First-principles data

Task: estimate the HSE06-D3//r2SCAN+rVV10 result for O2 adsorbed on F-bearing α-quartz SiO2(0001) (9.7 F per nm²) (associative (non-dissociative) adsorption at 0.70 nm⁻²) (remark: not checked against measurements).
Answer: adsorption energy (negative if bound) -0.08 eV

Q: What does r2SCAN meta-GGA give for one additional Ge atom in an amorphous SiOₓ network with x = 1.5 (q = +1, ensemble mean over amorphous models, lowest-energy site in each) (remark: the glass is a bond-switching model; charge or spin leaves the guest in some cells)?
A: The net spin moment is 1 μB.

Task: estimate the HSE06 hybrid DFT result for an O dangling bond (backed by one Ge) with Cl in place of the O near the interface of GeO2 on Ge(001) (d_int = 5.0 Å (in a-GeO2, from interface #2)) (remark: one site in one model).
Answer: net spin moment (charge state 0) 0.00 μB, length of the Cl atom's shortest bond, to Ge (charge state 0) 2.098 Å and intrinsic atomic orbital (IAO) charge of the Cl atom (charge state 0) -0.24 e

Task: estimate the r2SCAN meta-GGA result for an O atom (bonded to 1 Ga and 2 Zn; 3.14 Å from the defect) at an O vacancy holding one H (charge +1; as H on metal; the missing O was bonded to 2 Ga and 1 Zn; nearest metals Ga at 1.8 Å, Zn at 2.0 Å, Ga at 2.8 Å, Zn at 3.3 Å and Ga at 3.5 Å) in amorphous multicomponent oxide with In, Ga and Zn cations in a mole ratio of 1:3:2 (remark: not checked against measurements; a learned potential made the glass; includes a lasting rearrangement of the glass; without the cell's charged background, about 0.2 eV higher per unit of positive charge; with the core hole its sign may differ).
Answer: initial-state O 1s binding-energy shift (relative to its element's mean in the defect-free film) -0.48 eV and initial-state O 1s binding-energy shift (relative to the same atom without the defect) -0.10 eV

Task: estimate the rev-vdW-DF2 result for adsorbed Al(CH3)2 splitting into adsorbed Al(CH3) and CH3 on the η2-CuAl(001) slab (Al/Cu-terminated, axes b < c < a).
Answer: Al-C distance in the transition state (breaking bond) 3.56 Å, magnitude of the transition state's imaginary frequency (rigid slab) 54 cm-1 and zero-point correction to the forward barrier -0.01 eV

Task: estimate the r2SCAN+rVV10 result for t-phase ZrO2 (space group P42/nmc) with 6.25 cation% Ge and 6.25 cation% Sn (zero external stress, random alloy modelled by one Zr28Ge2Sn2O64 SQS).
Answer: mean Bader charge of Ge 2.50 e, mean Bader charge of Zr 2.70 e, mean Bader charge of Sn 2.60 e and mean Bader charge of O -1.34 e

Q: What does DD-r2SCAN give for a nitrogen–magnesium defect pair (N_O–Mg_Al) in alpha-Al2O3 (lowest-energy structure taken separately for each charge) (remark: the supercell may bias an open shell's anisotropy; not checked against measurements)?
A: The lowest principal value of the elastic dipole (positive if it expands the crystal) (charge +1, Fermi level at the valence band top) is 5.8 eV, the middle principal value of the elastic dipole (positive if it expands the crystal) (charge +1, Fermi level at the valence band top) is 14.7 eV and the highest principal value of the elastic dipole (positive if it expands the crystal) (charge +1, Fermi level at the valence band top) is 22.3 eV.

Task: estimate the PBEsol on r2SCAN geometries result for one impact of a neutral 25 eV Ar atom on Si(111) carrying a monolayer of OH, one on every top Si (incident along the normal, aimed at a point 0.1 Å from the highest Si atom, on a line that passes 0.70 Å from H 2.1 Å above the top and 0.18 Å from O 1.7 Å above the top, slab at 0 K, at the moment of the greatest force on the projectile) (remark: not checked against measurements; one trajectory, not a mean).
Answer: potential energy (relative to the slab at rest and the projectile far away) 10.44 eV

Task: estimate the HSE06 ΔSCF on r2SCAN+rVV10 geometries result for a C atom (in C6H16HfN2; bonded to 3 H and N; one of 2 alike) of the adsorbed product of the step O-H* + O-Hf(NEtMe)3* → (O)2Hf(NEtMe)2* + HNEtMe (earlier: Hf(NEtMe)4 binds at O-H and loses NEtMe as HNEtMe) on hydroxylated (0001) slab of hexagonal La2O3 (OH coverage: 10.0 nm⁻²) (adsorbed at an areal density of 0.83/nm²) (remark: not checked against measurements; one of several forms of this termination; the surface is metastable, as it has a lower form; the product may have lower forms; a little less sure, as it converged slowly).
Answer: core-level C 1s binding-energy shift (relative to C bonded to 3 H and N in gaseous Hf(NEtMe)4, a mean over 4 such atoms) -1.72 eV

Task: estimate the PBEsol on HSE06 geometries result for In on Sn's site in rutile SnO2 (P42/mnm) (charge +1, spin 1, about C2v symmetry, nucleus: Sn with 6 O at 2.05 to 2.08 Å, 4.79 Å from the atom with the most spin, mean of 4 alike) (remark: not a gapped ground state in this method; the isotropic part lacks core polarization).
Answer: isotropic ¹¹⁹Sn hyperfine coupling a 16.8 MHz and axial ¹¹⁹Sn hyperfine coupling b (A∥ = a + 2b) -0.14 MHz

Task: estimate the r2SCAN+rVV10 on rescaled rev-vdW-DF2 geometries result for Si-terminated hexagonal MoSi2(10-11) with Ag in place of one Si atom 0.6 Å below the surface (remark: the same calculation in rev-vdW-DF2 missed its lab check on pure metals).
Answer: substitution energy (Ag taken from solid Ag, Si returned to solid Si) 1.03 eV and segregation energy (from the like site 4.5 Å deep, negative if this site is favored) -1.67 eV

Task: estimate the r2SCAN meta-GGA result for a cobalt substitutional on boron (Co_B) in cubic BN (spin state with total moment 1 μB for defect charge +1 and 2 μB for defect charge 0) (remark: such energies were too low in their lab check).
Answer: vertical emission energy if radiative (electron capture at charge +1) 3.61 eV, vertical photoionization energy (electron release from charge 0) 4.50 eV, vertical emission energy if radiative (hole capture at charge 0) 0.50 eV and vertical photoionization energy (hole release from charge +1) 1.38 eV

Q: What does LAK on r2SCAN geometries give for R3m-structured InGaZnO4 with 4.9×10²⁰ F atoms per cubic centimeter in place of 1% of its O atoms (Ga and Zn separated into different layers, periodic neutral dopants, 1Ga+3Zn neighbor site, undoped r2SCAN lattice parameters, site sym. 3m, w/o SOC) (remark: not checked against measurements; another form is close in energy, and other methods may prefer it)?
A: The Fermi level above the conduction band edge (undoped host with as many electrons in rigid bands) is 0.762 eV and the density of states at the Fermi level (undoped host with as many electrons in rigid bands) is 1.2e+21 per eV per cm³.

Q: What does r2SCAN meta-GGA give for a Zn atom (bonded to 4 O; 3.87 Å from the defect) at an O vacancy (charge 0; the missing O was bonded to 1 In and 3 Zn; nearest metals In at 1.8 Å, Zn at 1.9 Å, Zn at 2.1 Å, Zn at 2.7 Å and Zn at 3.7 Å) in amorphous multicomponent oxide with In, Ga and Zn cations in a mole ratio of 5:1:6 (remark: such values missed their lab check; a learned potential made the glass)?
A: The quadrupole coupling C_Q of ⁶⁷Zn is 19.8 MHz and the field-gradient asymmetry η is 0.20.

Q: What does ωB97M-V//PBE0-D3(BJ) give for the gas-phase reaction [InMe2(OtBu)]2 → 2 InMe2(OtBu) (remark: not checked against measurements)?
A: The Gibbs energy of reaction at 700 K and 1 bar is 74 kJ/mol.

Q: What does RPBE give for an isolated In adatom at the A step of stepped Zn(0001) (square microfacet) (remark: the same calculation in r2SCAN+rVV10 missed its lab check on metal adatoms)?
A: The adsorption energy at the step's foot, from the free atom (negative if bound) is -1.971 eV.

Q: What does r2SCAN ΔSCF on r2SCAN+rVV10 geometries give for an F atom (in FXe; bonded to Xe) of reacted XeF2 (split into FXe (on O) and F (on Zn)) on fluorinated wurtzite ZnO(10-10), with 11.9 F per nm² (coverage 0.75 per nm²) (remark: not checked against measurements; the surface is metastable, as it has a lower form; other products may be lower)?
A: The initial-state part of the F 1s shift (relative to F bonded to Xe in gaseous XeF2) is 0.67 eV.

Task: estimate the PBE0-D3(BJ)/SMD//B3LYP-D4 result for the aqueous cleavage of the Si-O bond of Si-OH at a bridgehead of the cage Si(OSiH2O)3SiH (a cluster model of SiO2) by water (associative reaction in pure water with 3 more waters included explicitly) (remark: this method missed its lab check).
Answer: Gibbs energy barrier at 25 °C (largest rise from the reactants or any minimum reached first) 81.5 kJ/mol and log10 of the Eyring rate per bond in s⁻¹ (25 °C, in pure water) -1.5

Task: estimate the all-electron r2SCAN ΔSCF on r2SCAN+rVV10 geometries result for a Si atom (bonded to 4 C) of gaseous tetramethylsilane (SiMe4) (free gas-phase molecule).
Answer: core-level Si 2p3/2 binding-energy shift (relative to Si bonded to 4 H in gaseous SiH4) -1.46 eV

Task: estimate the r2SCAN+rVV10//rev-vdW-DF2 result for the reaction Ta(HN(CH3)2)(N(CH3)2)2(NH)* → Ta(N(CH3)2)2(NH)* + HN(CH3)2* on N-terminated ε-TaN(10-11) (remark: the same calculation in rev-vdW-DF2 missed its lab check).
Answer: activation barrier from the adsorbed reactant 0.46 eV

Q: What does rev-vdW-DF2 give for the reaction Mo((CH3)3CN)2(N(CH3)2)2* → Mo(CH3C(CH2)(CH3)N)((CH3)3CN)(N(CH3)2)2* + H* on Mo(321) precovered with 16.2 B per nm² (1.67 nm² cell) (remark: this method missed its lab check on clean surfaces' barriers; the barrier may be far too high, as the path may not begin at the reactant's lowest pose)?
A: The energy of the transition state relative to the gas-phase reactant is -2.90 eV.

Task: estimate the binary-encounter-Bethe (BEB) theory on G0W0 levels//ωB97X-D3(BJ) result for gaseous thiophene (remark: not checked against measurements).
Answer: total electron-impact ionization cross section at 10 eV 0.280 Å², total electron-impact ionization cross section at 12 eV 0.999 Å², total electron-impact ionization cross section at 15 eV 2.52 Å², total electron-impact ionization cross section at 20 eV 5.37 Å², total electron-impact ionization cross section at 30 eV 9.48 Å² and total electron-impact ionization cross section at 50 eV 12.6 Å²

Task: estimate the PBE0-D3(BJ) on r2SCAN+rVV10 geometries result for the reaction Si-O + HBr → Si-Br + H-O of one molecule with one Si-O bond in amorphous fluorinated silicon oxide (SiOF) with 7 at.% fluorine (simulation cell Si36F8O68) (at the bond with the most stable TS found) (remark: barely checked against measurements; the glass is a bond-switching model; probably about 0.2 eV too low, to judge by coupled cluster on molecules).
Answer: activation barrier (from the molecule's lowest state beside the bond) 1.36 eV

Task: estimate the r2SCAN ΔSCF result for an O atom (of a hydroxyl; neighbours In at 2.13 Å (which has 5 O), In at 2.16 Å (6 O); H at 0.986 Å; 0.99 Å from the defect) at interstitial H (charge -1; as a hydroxyl; nearest metals In at 2.4 Å, In at 2.5 Å, In at 2.7 Å, In at 2.9 Å and Ga at 3.2 Å) in amorphous multicomponent oxide with In, Ga and Zn cations in a mole ratio of 10:1:1 (remark: a learned potential made the glass; it may ionize in a larger cell; metals trap two of the electrons, and in HSE06 such forms are almost never as stable as charge +1; includes a lasting rearrangement of the glass; without the cell's charged background, about 0.2 eV higher per unit of positive charge).
Answer: core-level O 1s binding-energy shift (relative to its element's mean in the defect-free film) 0.93 eV